formula  symmetry  functional  effective mass of electrons [m_0]
K2CdNiF6  Fm-3m  r²SCAN+U  0.52